Computed values

AmBa₂K₃O₆ in C2/m, #12 was studied in r2SCAN, where its average Bader charge of K equals 0.82 e, its average Bader charge of Ba equals 1.51 e, its average Bader charge of Am equals 2.35 e and its average Bader charge of O equals -1.30 e. Eu₂F₂Te in I4/mmm, #139 was studied in r2SCAN, where its average Bader charge of Eu equals 1.55 e, its average Bader charge of Te equals -1.40 e and its average Bader charge of F equals -0.85 e. Within r2SCAN, Ge₆Ir₇Mg₄ in Im3̄m, #229 is found to have an average Bader charge of Mg of 1.67 e, an average Bader charge of Ir of -1.03 e and an average Bader charge of Ge of 0.08 e. Within r2SCAN, AlGa₂GeSr in Imm2, #44 is found to have an average Bader charge of Sr of 1.38 e, an average Bader charge of Ga of -0.53 e, an average Bader charge of Al of 1.06 e and an average Bader charge of Ge of -1.39 e. Within r²SCAN+rVV10, BaCuPSn in P4/nmm, #129 is found to have an average Bader charge of Ba of 1.26 e, an average Bader charge of Cu of 0.22 e, an average Bader charge of Sn of -0.39 e and an average Bader charge of P of -1.10 e. Within r2SCAN, InPt₂Sr in R3̄m, #166 is found to have an average Bader charge of Sr of 1.45 e, an average Bader charge of Pt of -1.04 e and an average Bader charge of In of 0.63 e. MgSnSe2 in R-3m was studied in r2SCAN, where its average Bader charge of Mg equals 1.67 e, its average Bader charge of Sn equals 0.97 e and its average Bader charge of Se equals -1.32 e. C8H8O6Zn in C2/c was studied in r²SCAN+rVV10, where its average Bader charge of Zn equals 1.41 e, its average Bader charge of H equals 0.37 e, its average Bader charge of C equals 0.40 e and its average Bader charge of O equals -1.27 e. Cl₇Cs₂KSn₂ in I4/mmm, #139 was studied in r²SCAN+rVV10, where its average Bader charge of Cs equals 0.88 e, its average Bader charge of K equals 0.92 e, its average Bader charge of Sn equals 1.33 e and its average Bader charge of Cl equals -0.76 e. Y6MgFe2 in Immm was studied in r2SCAN, where its average Bader charge of Y equals 0.93 e, its average Bader charge of Mg equals -1.46 e and its average Bader charge of Fe equals -2.05 e. O₅SeSr₂ in I4mm, #107 was studied in r2SCAN, where its average Bader charge of Sr equals 1.65 e, its average Bader charge of Se equals 2.79 e and its average Bader charge of O equals -1.22 e. HfMg₅Pd₄ in P4/mmm, #123 was studied in r2SCAN, where its average Bader charge of Mg equals 1.55 e, its average Bader charge of Hf equals -1.04 e and its average Bader charge of Pd equals -1.68 e. C4H18Ca2Cl4O8 in P21/c was studied in r²SCAN+rVV10, where its average Bader charge of Ca equals 1.65 e, its average Bader charge of H equals 0.42 e, its average Bader charge of C equals 0.49 e, its average Bader charge of O equals -1.22 e and its average Bader charge of Cl equals -0.77 e. Fe5Co2Ni3 in C2/m was studied in r2SCAN, where its average Bader charge of Fe equals 0.32 e, its average Bader charge of Co equals -0.22 e and its average Bader charge of Ni equals -0.39 e. FrHgF5 in Imma was studied in r2SCAN, where its average Bader charge of Fr equals 0.99 e, its average Bader charge of Hg equals 1.91 e and its average Bader charge of F equals -0.58 e. Within r2SCAN, AsB₂Rh₉Y₃ in P3̄m1, #164 is found to have an average Bader charge of Y of 1.80 e, an average Bader charge of Rh of -0.60 e, an average Bader charge of B of 0.00 e and an average Bader charge of As of -0.05 e. CrSe₆Tl₃Y₂ in C2/m, #12 was studied in r²SCAN+rVV10, where its average Bader charge of Tl equals 0.56 e, its average Bader charge of Y equals 1.94 e, its average Bader charge of Cr equals 1.30 e and its average Bader charge of Se equals -1.15 e. Cl₉TeU in P1̄, #2 was studied in r²SCAN+rVV10, where its average Bader charge of U equals 2.50 e, its average Bader charge of Te equals 1.89 e and its average Bader charge of Cl equals -0.49 e. Br₃InTl₂ in R3̄c, #167 was studied in r²SCAN+rVV10, where its average Bader charge of Tl equals 0.66 e, its average Bader charge of In equals 0.72 e and its average Bader charge of Br equals -0.68 e. Within r²SCAN+rVV10, As₂La₂Sr in P4/mbm, #127 is found to have an average Bader charge of Sr of 0.90 e, an average Bader charge of La of 1.33 e and an average Bader charge of As of -1.78 e. Within r2SCAN, Sc₆Se₈Ti in Fm3̄m, #225 is found to have an average Bader charge of Sc of 1.66 e, an average Bader charge of Ti of 1.39 e and an average Bader charge of Se of -1.42 e. Sr2PdAl6 in P-3m1 was studied in r2SCAN, where its average Bader charge of Sr equals 1.26 e, its average Bader charge of Pd equals -2.14 e and its average Bader charge of Al equals -0.06 e. B₂PRh₅Sc₂ in P4/mbm, #127 was studied in r2SCAN, where its average Bader charge of Sc equals 1.65 e, its average Bader charge of Rh equals -0.51 e, its average Bader charge of B equals -0.19 e and its average Bader charge of P equals -0.35 e. Within r2SCAN, CoIr₃V₄ in I4/mmm, #139 is found to have an average Bader charge of V of 1.13 e, an average Bader charge of Co of -0.43 e and an average Bader charge of Ir of -1.37 e. Ti5NbSn2 in I4/mmm was studied in r2SCAN, where its average Bader charge of Ti equals 0.72 e, its average Bader charge of Nb equals -0.44 e and its average Bader charge of Sn equals -1.57 e. Within r²SCAN+rVV10, C₁₅H₁₈INO in P1̄, #2 is found to have an average Bader charge of C of 0.13 e, an average Bader charge of H of 0.03 e, an average Bader charge of O of -1.24 e, an average Bader charge of N of -1.27 e and an average Bader charge of I of 0.13 e. CdCl₂O₂ in C2/m, #12 was studied in r²SCAN+rVV10, where its average Bader charge of Cd equals 1.21 e, its average Bader charge of Cl equals -0.60 e and its average Bader charge of O equals -0.01 e. Al₃Hf₃Zn in C2/m, #12 was studied in r2SCAN, where its average Bader charge of Hf equals 0.97 e, its average Bader charge of Zn equals -1.60 e and its average Bader charge of Al equals -0.44 e. Within r2SCAN, AgGaMgSc in F4̄3m, #216 is found to have an average Bader charge of Sc of 1.46 e, an average Bader charge of Mg of 1.56 e, an average Bader charge of Ag of -1.48 e and an average Bader charge of Ga of -1.55 e. Within r2SCAN, B₂Cr₂Fe in P4/mbm, #127 is found to have an average Bader charge of Cr of 0.83 e, an average Bader charge of Fe of 0.17 e and an average Bader charge of B of -0.92 e. Within r²SCAN+rVV10, Ag₂SnTe₃ in Fdd2, #43 is found to have an average Bader charge of Ag of 0.13 e, an average Bader charge of Sn of 0.78 e and an average Bader charge of Te of -0.35 e. Within r2SCAN, Cu₆YZn₆ in Immm, #71 is found to have an average Bader charge of Y of 1.71 e, an average Bader charge of Cu of -0.29 e and an average Bader charge of Zn of 0.00 e.